Computed values

formula & method & result \\
\hline
the reaction CHCHCHCHC* → CHCHCHC* + CH* on Al/Ir-terminated IrAl(110) & rev-vdW-DF2 & breaking C–C bond length in the transition state 2.07 angstrom; magnitude of the imaginary frequency at the transition state in the rigid-slab approximation 371 1/cm; net adsorbate charge at the transition state from Bader analysis -1.79 e; ZPE correction to E$_{a}$,fwd -0.09 eV \\
decomposition of surface-bound CH$_{3}$NHC to surface-bound CH$_{3}$NC and hydrogen adatom on Rh(111) & rev-vdW-DF2 & length of the breaking N-H bond in the transition state 1.48 angstrom; magnitude of the imaginary frequency at the transition state in the rigid-slab approximation 1238 1/cm; net adsorbate charge at the transition state from Bader analysis -0.20 e; ZPE correction to E$_{a}$,fwd -0.22 eV \\